Simulation summary

crystal; space group; system; method; work function Φ [eV]
(211)-oriented ErFeIr surface; Imma; -; r2SCAN meta-GGA; 3.65
B2 ScPt; Pm-3m; (110) surface; r2SCAN meta-GGA; 3.65
(02-21)-oriented beta-yttrium trialuminide surface; -; -; DFT (PBEsol); 3.93
(012)-oriented Pd7Se2 surface; P2_1/c; -; r2SCAN meta-GGA; 4.96